Computed values

H2O(ads) → OH(ads) + H(ads) on Mo(110) at a Br precoverage of 6.2 nm⁻², A = 1.12 nm²
functional: optB88-vdW//rev-vdW-DF2
remark: the same calculation in rev-vdW-DF2 missed its lab check on clean surfaces' barriers; any barrier to entering the layer is left out
transition-state level on the energy profile, with the gas-phase reactant as zero: -0.07 eV